Computed values

RPBE at r²SCAN's lattice gives Mg on C's site next to N on C's site in C [Fd-3m] (charge 0, Cs but nearly C3v symmetry) an average distance between the defect N atom and 3 neighboring C atoms of 1.483 angstrom.